Simulation summary

At the r2SCAN+rVV10 level, Al3BC3 (P6_3/mmc, #194) shows a shear modulus of 60 GPa and a Young's modulus of 160 GPa. Measurements on Al3BC3 (phase not stated) find a shear modulus of 64 GPa (ceramic) and a Young's modulus of 163 GPa (ceramic).
At the r2SCAN+rVV10 level, InHgCuTe3 (Cm, #8) shows an elongation of the equilibrium shape of 1.11, a flatness of the equilibrium shape of 1.03, a share of the equilibrium shape on its main form of face of 24 %, a mean surface energy of the equilibrium shape of 0.415 J/m², a formation energy of a 5 nm particle of -0.167 eV per atom and a sphericity of the equilibrium shape of 0.93.